crystal  symmetry  case  theory  remark  result
1T-TiSe2  P-3m1  at 1 GPa  MS2  -  electronic DOS in a window of about ±0.2 eV centered on the Fermi energy 0.252 states/eV per atom; mean Fermi speed 4.198 10⁵ m/s
Zr2Ti3N5  I4/mmm  +1.5% biaxial strain in the (001) plane, other dimensions held  GGA-PBEsol  -  electronic DOS in a window of about ±0.2 eV centered on the Fermi energy 0.432 states/eV per atom; strain energy 9.890 meV atom⁻¹; average of the two in-plane principal stresses (tension taken as positive) 9.752 GPa
tetragonal LuVHg  I4mm  -  GGA-PBE  not the ground state  electronic DOS in a window of about ±0.2 eV centered on the Fermi energy 0.944 states/eV per atom; mean Fermi speed 2.094 10⁵ m/s; spin polarization near the Fermi level 27.37 %; maximum atom-resolved spin moment 2.473 μ_B
tetragonal CeHfN2  P4/mmm  -  SCAN  -  electronic DOS in a window of about ±0.2 eV centered on the Fermi energy 0.659 states/eV per atom; mean Fermi speed 4.266 10⁵ m/s